Relaxed structures from a DFT study of the ligand transfer F* + Si(CH3)4 → CH3* + SiF(CH3)3, which hands CH3 to a top Ga atom (originally bonded to 5 F) on amorphous GaF3

They can include metastable forms and reference structures, such as a clean host or a free molecule. Learned potentials proposed many of the starting structures, and made any amorphous part.

A slab (C4F72Ga24H12Si), relaxed in r2SCAN+rVV10 with the first 37 atoms held:
113
Lattice="11.8 0 0 0 11.8 0 0 0 27.5" pbc="T T F"
F 5.499 10.3 6
F 2.721 4.565 6.251
F 8.123 4.655 6.911
F 0.906 1.278 6.956
F 5.497 5.391 7.026
F 10.036 0.454 7.3
F 3.39 7.111 7.346
F 7.75 7.463 7.412
Ga 3.699 5.171 7.524
F 10.577 3.028 7.554
Ga 5.578 10.918 7.602
F 7.37 11.511 7.599
F 5.22 0.968 7.843
Ga 7.06 5.948 7.872
F 0.721 6.88 7.936
F 3.733 10.646 8.023
Ga 11.488 1.407 8.189
F 8.195 2.291 8.338
F 4.308 3.477 8.263
Ga 9.163 3.945 8.331
F 10.085 5.64 8.307
F 1.759 9.291 8.547
Ga 8.721 0.465 8.625
Ga 2.305 7.481 8.839
F 2.752 1.047 8.898
F 10.232 8.165 8.928
F 5.935 9.578 8.884
F 2.911 5.622 9.138
F 5.808 6.727 9.138
F 9.158 10.447 9.086
Ga 2.246 11.035 9.052
F 0.512 11.544 9.05
Ga 4.396 1.905 9.258
F 7.716 4.903 9.253
Ga 11.276 6.661 9.362
F 0.51 2.511 9.515
F 10.194 1.097 9.606
F 3.764 8.147 9.841
F 0.305 5.088 9.879
F 9.933 3.686 10.004
F 4.717 0.187 10.182
F 7.635 0.397 10.166
F 5.966 2.307 10.19
F 1.035 7.484 10.23
Ga 5.648 8.219 10.243
F 7.628 8.215 10.327
Ga 9.281 9.066 10.264
F 3.512 2.806 10.632
F 2.727 10.679 10.814
Ga 11.587 3.59 10.882
F 10.152 6.735 10.931
F 10.909 9.238 11.171
F 8.066 3.043 11.4
F 5.232 9.631 11.391
Ga 7.016 1.476 11.557
F 5.982 4.647 11.55
F 1.594 1.149 11.651
F 1.457 3.815 11.728
F 3.094 5.95 11.784
F 5.489 7.127 11.767
F 8.746 10.071 11.764
Ga 4.338 11.222 11.857
F 11.083 2.162 11.98
F 6.083 0.009 12.293
Ga 2.748 2.597 12.333
F 10.838 4.593 12.267
F 11.213 11.445 12.308
F 8.5 0.837 12.596
F 3.877 1.11 12.614
F 8.452 5.575 12.555
Ga 4.819 5.545 12.67
F 0.317 6.809 12.66
Ga 7.43 4.067 12.862
Ga 10.271 6.275 12.887
Ga 10.287 9.886 12.919
F 6.32 2.481 12.991
Ga 0.349 1.065 13.077
F 3.881 3.861 13.069
F 9.691 8.115 13.143
F 2.303 8.295 13.117
Ga 2.061 6.449 13.265
F 3.545 10.452 13.337
F 1.581 2.313 13.796
H 7.175 8.051 13.753
F 0.081 9.406 13.827
F 6.226 5.061 13.908
F 8.62 3.078 13.995
F 3.92 6.463 13.991
H 6.958 9.79 13.993
H 5.571 8.7 14.114
Ga 1.905 9.825 14.129
F 1.349 11.599 14.075
F 9.534 10.965 14.208
Ga 9.021 1.179 14.312
C 6.637 8.802 14.338
F 10.848 1.414 14.418
F 1.583 5.217 14.375
F 10.219 5.942 14.594
F 8.065 0.939 15.714
F 2.298 9.381 15.742
H 9.355 8.08 15.984
H 6.994 6.109 16.243
Si 6.929 8.589 16.187
H 5.331 6.688 16.394
H 9.097 9.792 16.389
C 8.75 8.774 16.575
C 6.364 6.879 16.694
H 6.255 10.9 16.786
H 4.868 9.801 16.861
C 5.935 9.897 17.079
H 8.941 8.551 17.628
H 6.422 6.758 17.778
H 6.057 9.818 18.162

A slab (C4F72Ga24H12Si), relaxed in r2SCAN+rVV10 with the first 37 atoms held:
113
Lattice="11.8 0 0 0 11.8 0 0 0 27.5" pbc="T T F"
F 5.499 10.3 6
F 2.721 4.565 6.251
F 8.123 4.655 6.911
F 0.906 1.278 6.956
F 5.497 5.391 7.026
F 10.036 0.454 7.3
F 3.39 7.111 7.346
F 7.75 7.463 7.412
Ga 3.699 5.171 7.524
F 10.577 3.028 7.554
Ga 5.578 10.918 7.602
F 7.37 11.511 7.599
F 5.22 0.968 7.843
Ga 7.06 5.948 7.872
F 0.721 6.88 7.936
F 3.733 10.646 8.023
Ga 11.488 1.407 8.189
F 8.195 2.291 8.338
F 4.308 3.477 8.263
Ga 9.163 3.945 8.331
F 10.085 5.64 8.307
F 1.759 9.291 8.547
Ga 8.721 0.465 8.625
Ga 2.305 7.481 8.839
F 2.752 1.047 8.898
F 10.232 8.165 8.928
F 5.935 9.578 8.884
F 2.911 5.622 9.138
F 5.808 6.727 9.138
F 9.158 10.447 9.086
Ga 2.246 11.035 9.052
F 0.512 11.544 9.05
Ga 4.396 1.905 9.258
F 7.716 4.903 9.253
Ga 11.276 6.661 9.362
F 0.51 2.511 9.515
F 10.194 1.097 9.606
F 3.767 8.145 9.846
F 0.299 5.087 9.857
F 9.929 3.692 10.006
F 4.725 0.183 10.172
F 7.646 0.397 10.175
F 5.975 2.306 10.19
F 1.029 7.484 10.23
Ga 5.644 8.214 10.252
F 7.63 8.212 10.325
Ga 9.282 9.068 10.265
F 3.533 2.805 10.627
F 2.732 10.674 10.81
Ga 11.59 3.595 10.869
F 10.167 6.743 10.947
F 10.909 9.224 11.183
F 8.069 3.051 11.406
F 5.254 9.639 11.392
F 1.587 1.157 11.606
Ga 7.019 1.482 11.56
F 1.478 3.795 11.644
F 5.997 4.683 11.567
F 5.494 7.151 11.809
F 8.746 10.043 11.783
Ga 4.337 11.23 11.846
F 3.088 6.02 11.914
F 11.064 2.172 11.967
F 6.08 0.02 12.295
Ga 2.744 2.614 12.325
F 10.867 4.604 12.264
F 11.184 11.445 12.284
F 8.5 0.831 12.607
F 3.859 1.106 12.602
F 8.481 5.579 12.587
Ga 4.793 5.551 12.692
F 0.346 6.82 12.746
Ga 7.426 4.081 12.862
Ga 10.296 6.278 12.882
Ga 10.306 9.882 12.929
Ga 0.345 1.064 13.024
F 6.333 2.485 13
F 3.951 3.82 13.036
F 9.714 8.111 13.194
F 2.362 8.269 13.318
F 3.574 10.438 13.324
Ga 2.045 6.42 13.502
F 1.581 2.286 13.77
F 6.237 5.072 13.923
F 0.111 9.425 13.852
F 8.632 3.087 13.992
F 1.656 4.81 14.044
F 1.361 11.612 13.995
F 3.939 6.362 14.133
Ga 1.938 9.861 14.173
F 9.542 10.944 14.226
Ga 9.038 1.19 14.312
F 10.865 1.405 14.396
F 10.291 5.919 14.598
H 0.518 6.742 15.156
F 8.128 0.978 15.747
H 2.253 6.456 15.769
F 2.367 9.79 15.841
H 11.369 4.08 15.941
C 1.258 6.875 15.954
H 1.354 7.923 16.225
H 1.196 3.632 16.453
C 0.262 4.089 16.785
H 10.016 6.635 17.021
Si 0.523 5.837 17.377
H 11.645 3.472 17.585
C 10.708 6.63 17.866
H 10.85 7.66 18.2
H 2.704 5.443 18.502
H 10.238 6.079 18.684
C 1.749 5.892 18.787
H 1.946 6.919 19.104
H 1.372 5.344 19.654

A slab (C4F72Ga24H12Si), relaxed in r2SCAN+rVV10 with the first 37 atoms held:
113
Lattice="11.8 0 0 0 11.8 0 0 0 27.5" pbc="T T F"
F 5.499 10.3 6
F 2.721 4.565 6.251
F 8.123 4.655 6.911
F 0.906 1.278 6.956
F 5.497 5.391 7.026
F 10.036 0.454 7.3
F 3.39 7.111 7.346
F 7.75 7.463 7.412
Ga 3.699 5.171 7.524
F 10.577 3.028 7.554
Ga 5.578 10.918 7.602
F 7.37 11.511 7.599
F 5.22 0.968 7.843
Ga 7.06 5.948 7.872
F 0.721 6.88 7.936
F 3.733 10.646 8.023
Ga 11.488 1.407 8.189
F 8.195 2.291 8.338
F 4.308 3.477 8.263
Ga 9.163 3.945 8.331
F 10.085 5.64 8.307
F 1.759 9.291 8.547
Ga 8.721 0.465 8.625
Ga 2.305 7.481 8.839
F 2.752 1.047 8.898
F 10.232 8.165 8.928
F 5.935 9.578 8.884
F 2.911 5.622 9.138
F 5.808 6.727 9.138
F 9.158 10.447 9.086
Ga 2.246 11.035 9.052
F 0.512 11.544 9.05
Ga 4.396 1.905 9.258
F 7.716 4.903 9.253
Ga 11.276 6.661 9.362
F 0.51 2.511 9.515
F 10.194 1.097 9.606
F 3.766 8.148 9.844
F 0.307 5.088 9.871
F 9.935 3.688 10.004
F 4.722 0.18 10.174
F 7.636 0.397 10.167
F 5.964 2.306 10.194
F 1.036 7.486 10.23
Ga 5.649 8.22 10.242
F 7.629 8.215 10.323
Ga 9.283 9.065 10.264
F 3.511 2.807 10.627
F 2.728 10.678 10.813
Ga 11.591 3.593 10.879
F 10.159 6.744 10.935
F 10.91 9.241 11.172
F 8.07 3.041 11.404
F 5.244 9.631 11.398
F 5.996 4.655 11.544
F 1.59 1.153 11.644
Ga 7.017 1.477 11.559
F 1.464 3.821 11.717
F 3.105 5.968 11.776
F 5.514 7.144 11.783
F 8.741 10.056 11.771
Ga 4.339 11.225 11.851
F 11.076 2.169 11.981
F 6.082 0.013 12.299
Ga 2.748 2.6 12.333
F 10.85 4.602 12.26
F 11.197 11.453 12.31
F 8.503 0.827 12.592
F 3.874 1.111 12.593
F 8.468 5.572 12.572
Ga 4.827 5.548 12.658
F 0.331 6.816 12.659
Ga 7.44 4.067 12.87
Ga 10.285 6.279 12.894
Ga 10.291 9.883 12.92
F 6.327 2.485 12.997
Ga 0.346 1.07 13.068
F 3.887 3.871 13.051
F 2.315 8.3 13.132
F 9.689 8.115 13.159
Ga 2.075 6.452 13.265
F 3.561 10.452 13.337
F 1.566 2.326 13.786
F 0.091 9.417 13.82
F 6.235 5.077 13.899
F 8.633 3.067 13.992
F 3.935 6.465 13.985
Ga 1.916 9.837 14.132
F 1.361 11.608 14.055
F 9.526 10.944 14.219
Ga 9.024 1.165 14.308
F 10.849 1.398 14.421
F 1.611 5.207 14.367
F 10.266 5.933 14.596
H 5.034 1.377 15.164
H 3.735 2.573 15.339
F 8.046 0.945 15.698
C 4.275 1.769 15.847
F 2.282 9.417 15.756
H 3.562 0.969 16.064
H 7.129 3.277 16.34
H 5.899 4.549 16.426
C 6.347 3.712 16.967
Si 5.062 2.429 17.421
H 6.589 0.5 17.74
H 3.257 4.058 17.943
H 6.832 4.119 17.858
C 5.858 1.022 18.36
C 3.736 3.23 18.471
H 5.113 0.294 18.69
H 2.955 2.516 18.745
H 6.379 1.388 19.249
H 4.156 3.628 19.398

A slab (CF71Ga24H3), relaxed in r2SCAN+rVV10 with the first 37 atoms held:
99
Lattice="11.8 0 0 0 11.8 0 0 0 27.5" pbc="T T F"
F 5.499 10.3 6
F 2.721 4.565 6.251
F 8.123 4.655 6.911
F 0.906 1.278 6.956
F 5.497 5.391 7.026
F 10.036 0.454 7.3
F 3.39 7.111 7.346
F 7.75 7.463 7.412
Ga 3.699 5.171 7.524
F 10.577 3.028 7.554
Ga 5.578 10.918 7.602
F 7.37 11.511 7.599
F 5.22 0.968 7.843
Ga 7.06 5.948 7.872
F 0.721 6.88 7.936
F 3.733 10.646 8.023
Ga 11.488 1.407 8.189
F 8.195 2.291 8.338
F 4.308 3.477 8.263
Ga 9.163 3.945 8.331
F 10.085 5.64 8.307
F 1.759 9.291 8.547
Ga 8.721 0.465 8.625
Ga 2.305 7.481 8.839
F 2.752 1.047 8.898
F 10.232 8.165 8.928
F 5.935 9.578 8.884
F 2.911 5.622 9.138
F 5.808 6.727 9.138
F 9.158 10.447 9.086
Ga 2.246 11.035 9.052
F 0.512 11.544 9.05
Ga 4.396 1.905 9.258
F 7.716 4.903 9.253
Ga 11.276 6.661 9.362
F 0.51 2.511 9.515
F 10.194 1.097 9.606
F 3.746 8.166 9.831
F 9.894 3.655 10.025
F 0.207 5.092 10.037
F 4.705 0.139 10.163
F 5.954 2.231 10.216
F 1.004 7.484 10.219
Ga 5.624 8.216 10.234
Ga 9.223 9.063 10.249
F 7.768 0.462 10.275
F 7.599 8.162 10.308
F 3.441 2.757 10.651
F 9.899 6.57 10.716
F 2.733 10.648 10.802
Ga 11.51 3.487 10.925
F 10.763 8.891 11.3
F 7.941 3.205 11.414
F 5.701 4.693 11.436
F 5.35 9.641 11.371
F 1.481 1.081 11.585
Ga 7.134 1.494 11.724
F 2.829 5.886 11.705
F 1.316 3.75 11.817
F 5.289 7.15 11.756
F 8.707 9.969 11.786
Ga 4.392 11.201 11.848
F 11.002 2.08 12.014
F 11.173 11.183 12.182
F 6.112 0.028 12.316
Ga 2.635 2.478 12.331
F 10.595 4.485 12.395
F 8.226 5.723 12.496
Ga 10.031 6.206 12.524
F 0.063 6.675 12.47
F 3.784 1.015 12.626
Ga 4.516 5.571 12.577
F 2.124 8.249 12.701
Ga 7.08 4.198 12.759
F 8.538 1.241 12.921
F 6.101 2.558 12.898
Ga 0.237 0.834 13.023
Ga 10.237 9.723 13.015
F 3.66 3.857 13.062
Ga 1.818 6.474 13.186
F 9.652 7.762 13.349
F 3.662 10.254 13.259
F 1.467 2.137 13.772
F 5.913 5.255 13.792
F 0.094 9.222 13.799
F 1.473 11.408 13.846
F 3.6 6.484 13.915
Ga 1.948 9.656 13.933
F 8.139 3.677 14.126
F 10.83 0.74 14.348
F 1.166 5.453 14.422
F 9.372 10.254 14.407
Ga 9.159 1.979 14.756
H 11.121 3.6 14.814
F 2.353 8.898 15.425
F 7.891 1.06 15.5
C 10.45 3.177 15.56
H 9.918 3.981 16.066
H 11.046 2.618 16.28

A slab (C4F72Ga24H12Si), relaxed in r2SCAN+rVV10 with the first 37 atoms held:
113
Lattice="11.8 0 0 0 11.8 0 0 0 27.5" pbc="T T F"
F 5.499 10.3 6
F 2.721 4.565 6.251
F 8.123 4.655 6.911
F 0.906 1.278 6.956
F 5.497 5.391 7.026
F 10.036 0.454 7.3
F 3.39 7.111 7.346
F 7.75 7.463 7.412
Ga 3.699 5.171 7.524
F 10.577 3.028 7.554
Ga 5.578 10.918 7.602
F 7.37 11.511 7.599
F 5.22 0.968 7.843
Ga 7.06 5.948 7.872
F 0.721 6.88 7.936
F 3.733 10.646 8.023
Ga 11.488 1.407 8.189
F 8.195 2.291 8.338
F 4.308 3.477 8.263
Ga 9.163 3.945 8.331
F 10.085 5.64 8.307
F 1.759 9.291 8.547
Ga 8.721 0.465 8.625
Ga 2.305 7.481 8.839
F 2.752 1.047 8.898
F 10.232 8.165 8.928
F 5.935 9.578 8.884
F 2.911 5.622 9.138
F 5.808 6.727 9.138
F 9.158 10.447 9.086
Ga 2.246 11.035 9.052
F 0.512 11.544 9.05
Ga 4.396 1.905 9.258
F 7.716 4.903 9.253
Ga 11.276 6.661 9.362
F 0.51 2.511 9.515
F 10.194 1.097 9.606
F 3.764 8.151 9.839
F 0.303 5.086 9.882
F 9.926 3.684 10.001
F 4.716 0.172 10.173
F 7.665 0.403 10.194
F 5.96 2.282 10.216
F 1.036 7.482 10.231
Ga 5.646 8.22 10.24
F 7.622 8.209 10.326
Ga 9.277 9.065 10.263
F 3.497 2.797 10.632
F 2.723 10.676 10.814
Ga 11.577 3.587 10.88
F 10.145 6.723 10.916
F 10.897 9.217 11.182
F 8.06 3.051 11.4
F 5.237 9.63 11.393
F 5.95 4.643 11.535
Ga 7.044 1.469 11.593
F 1.572 1.134 11.66
F 1.44 3.812 11.738
F 3.063 5.939 11.773
F 5.464 7.122 11.758
F 8.732 10.069 11.754
Ga 4.337 11.224 11.848
F 11.067 2.155 11.959
F 6.081 0.009 12.308
Ga 2.72 2.578 12.331
F 10.808 4.584 12.263
F 11.189 11.425 12.31
F 8.412 5.624 12.508
F 3.869 1.107 12.613
F 8.498 0.881 12.7
Ga 4.777 5.54 12.65
F 0.291 6.799 12.655
Ga 7.404 4.107 12.828
Ga 10.243 6.266 12.871
Ga 10.267 9.866 12.93
F 6.317 2.497 13.002
Ga 0.299 1.054 13.078
F 3.854 3.854 13.067
F 9.658 8.086 13.132
F 2.3 8.296 13.058
Ga 2.036 6.458 13.254
F 3.544 10.452 13.329
H 7.027 7.916 13.743
F 1.553 2.297 13.797
F 0.087 9.362 13.804
F 6.195 5.097 13.89
H 7.079 9.674 13.875
F 8.581 3.224 14.008
F 3.897 6.473 13.976
H 5.538 8.815 14.056
Ga 1.892 9.814 14.093
F 1.325 11.581 14.069
C 6.608 8.773 14.276
F 9.524 10.818 14.265
F 10.797 1.407 14.391
F 1.567 5.249 14.395
Ga 8.921 1.295 14.458
F 10.182 5.906 14.577
F 2.311 9.33 15.692
H 6.991 0.596 15.866
C 7.984 0.98 16.091
H 9.062 7.438 16.064
Si 6.888 8.614 16.109
H 9.285 9.184 16.173
H 5.978 6.343 16.388
C 8.674 8.349 16.526
H 7.909 1.916 16.64
H 4.728 7.561 16.649
H 8.521 0.233 16.672
F 6.453 10.036 16.747
C 5.777 7.32 16.835
H 8.815 8.264 17.606
H 5.919 7.23 17.914

A slab (C4F72Ga24H12Si), relaxed in r2SCAN+rVV10 with the first 37 atoms held:
113
Lattice="11.8 0 0 0 11.8 0 0 0 27.5" pbc="T T F"
F 5.499 10.3 6
F 2.721 4.565 6.251
F 8.123 4.655 6.911
F 0.906 1.278 6.956
F 5.497 5.391 7.026
F 10.036 0.454 7.3
F 3.39 7.111 7.346
F 7.75 7.463 7.412
Ga 3.699 5.171 7.524
F 10.577 3.028 7.554
Ga 5.578 10.918 7.602
F 7.37 11.511 7.599
F 5.22 0.968 7.843
Ga 7.06 5.948 7.872
F 0.721 6.88 7.936
F 3.733 10.646 8.023
Ga 11.488 1.407 8.189
F 8.195 2.291 8.338
F 4.308 3.477 8.263
Ga 9.163 3.945 8.331
F 10.085 5.64 8.307
F 1.759 9.291 8.547
Ga 8.721 0.465 8.625
Ga 2.305 7.481 8.839
F 2.752 1.047 8.898
F 10.232 8.165 8.928
F 5.935 9.578 8.884
F 2.911 5.622 9.138
F 5.808 6.727 9.138
F 9.158 10.447 9.086
Ga 2.246 11.035 9.052
F 0.512 11.544 9.05
Ga 4.396 1.905 9.258
F 7.716 4.903 9.253
Ga 11.276 6.661 9.362
F 0.51 2.511 9.515
F 10.194 1.097 9.606
F 3.764 8.153 9.837
F 0.303 5.086 9.882
F 9.926 3.686 10.002
F 4.715 0.17 10.174
F 7.67 0.402 10.199
F 5.959 2.277 10.22
F 1.037 7.482 10.231
Ga 5.647 8.22 10.237
F 7.621 8.21 10.326
Ga 9.276 9.065 10.264
F 3.496 2.798 10.631
F 2.723 10.675 10.815
Ga 11.576 3.588 10.88
F 10.146 6.725 10.916
F 10.895 9.222 11.18
F 8.061 3.044 11.397
F 5.238 9.627 11.394
F 5.945 4.638 11.527
Ga 7.043 1.463 11.598
F 1.569 1.134 11.655
F 1.439 3.811 11.739
F 5.456 7.113 11.749
F 3.055 5.936 11.774
F 8.729 10.072 11.754
Ga 4.337 11.222 11.85
F 11.065 2.158 11.958
F 6.081 0.004 12.31
Ga 2.719 2.575 12.328
F 10.808 4.587 12.263
F 11.179 11.43 12.311
F 8.408 5.625 12.493
F 3.867 1.103 12.61
Ga 4.772 5.535 12.645
F 8.492 0.884 12.723
F 0.288 6.8 12.656
Ga 7.399 4.112 12.812
Ga 10.236 6.268 12.872
Ga 10.265 9.868 12.933
F 6.321 2.498 13.005
Ga 0.299 1.054 13.074
F 3.853 3.85 13.065
F 9.654 8.089 13.126
F 2.308 8.286 13.076
Ga 2.028 6.449 13.256
F 3.549 10.443 13.331
F 1.554 2.297 13.794
H 5.538 8.544 13.839
F 0.094 9.364 13.791
H 7.095 9.38 13.756
F 6.192 5.094 13.882
F 8.588 3.244 13.998
F 3.89 6.454 13.98
H 7.039 7.656 14.141
Ga 1.896 9.815 14.093
F 1.329 11.583 14.06
C 6.53 8.612 14.29
F 9.522 10.799 14.277
F 10.805 1.413 14.39
F 1.555 5.246 14.401
Ga 8.926 1.34 14.465
F 10.164 5.918 14.578
F 2.285 9.341 15.702
H 7.151 0.481 15.997
C 8.072 1.042 16.145
Si 6.377 9.026 16.093
F 5.74 10.517 16.135
H 8.725 9.744 16.376
H 4.202 7.961 16.545
H 7.858 2.008 16.599
H 8.745 0.467 16.778
H 5.539 6.858 16.895
C 8.034 9.101 16.924
C 5.204 7.895 16.973
H 8.48 8.104 16.964
H 7.952 9.471 17.949
H 5.133 8.146 18.033

A slab (CF71Ga24H3), relaxed in r2SCAN+rVV10 with the first 37 atoms held:
99
Lattice="11.8 0 0 0 11.8 0 0 0 27.5" pbc="T T F"
F 5.499 10.3 6
F 2.721 4.565 6.251
F 8.123 4.655 6.911
F 0.906 1.278 6.956
F 5.497 5.391 7.026
F 10.036 0.454 7.3
F 3.39 7.111 7.346
F 7.75 7.463 7.412
Ga 3.699 5.171 7.524
F 10.577 3.028 7.554
Ga 5.578 10.918 7.602
F 7.37 11.511 7.599
F 5.22 0.968 7.843
Ga 7.06 5.948 7.872
F 0.721 6.88 7.936
F 3.733 10.646 8.023
Ga 11.488 1.407 8.189
F 8.195 2.291 8.338
F 4.308 3.477 8.263
Ga 9.163 3.945 8.331
F 10.085 5.64 8.307
F 1.759 9.291 8.547
Ga 8.721 0.465 8.625
Ga 2.305 7.481 8.839
F 2.752 1.047 8.898
F 10.232 8.165 8.928
F 5.935 9.578 8.884
F 2.911 5.622 9.138
F 5.808 6.727 9.138
F 9.158 10.447 9.086
Ga 2.246 11.035 9.052
F 0.512 11.544 9.05
Ga 4.396 1.905 9.258
F 7.716 4.903 9.253
Ga 11.276 6.661 9.362
F 0.51 2.511 9.515
F 10.194 1.097 9.606
F 3.766 8.149 9.844
F 0.306 5.086 9.875
F 9.927 3.686 10.001
F 4.716 0.171 10.173
F 7.659 0.4 10.19
F 5.96 2.283 10.213
F 1.038 7.484 10.231
Ga 5.648 8.218 10.243
F 7.623 8.206 10.319
Ga 9.276 9.064 10.262
F 3.5 2.798 10.63
F 2.724 10.674 10.815
Ga 11.58 3.591 10.877
F 10.151 6.727 10.919
F 10.896 9.224 11.179
F 8.062 3.048 11.398
F 5.246 9.63 11.401
F 5.96 4.649 11.533
F 1.572 1.141 11.649
Ga 7.042 1.468 11.587
F 1.446 3.818 11.731
F 3.079 5.945 11.77
F 5.488 7.136 11.781
F 8.725 10.061 11.757
Ga 4.335 11.223 11.847
F 11.066 2.161 11.958
F 6.078 0.011 12.309
Ga 2.721 2.583 12.328
F 10.819 4.589 12.26
F 11.18 11.431 12.306
F 8.428 5.611 12.514
F 3.863 1.104 12.613
F 8.502 0.871 12.682
Ga 4.792 5.541 12.653
F 0.304 6.8 12.651
Ga 7.415 4.101 12.833
Ga 10.251 6.269 12.879
Ga 10.265 9.867 12.928
F 6.319 2.493 13
Ga 0.301 1.057 13.067
F 3.861 3.853 13.062
F 9.659 8.089 13.134
F 2.308 8.29 13.088
Ga 2.044 6.446 13.252
F 3.555 10.446 13.332
F 1.552 2.301 13.79
F 0.089 9.371 13.796
F 6.202 5.083 13.891
F 8.588 3.197 14.005
F 3.902 6.459 13.979
F 1.335 11.588 14.047
Ga 1.895 9.818 14.095
F 9.52 10.826 14.261
Ga 8.932 1.264 14.44
F 10.804 1.4 14.39
F 1.575 5.229 14.383
F 10.217 5.912 14.582
F 2.287 9.396 15.717
H 6.971 0.603 15.816
C 7.973 0.951 16.063
H 8.492 0.185 16.635
H 7.911 1.877 16.629
